- Ba2Pd3O4Cl2 (I4/mmm): r²SCAN formation energy -1.5 eV/atom
- monoclinic TeSe5 (C2, monoclinic): HSE06 calculated direct band gap 1.03 eV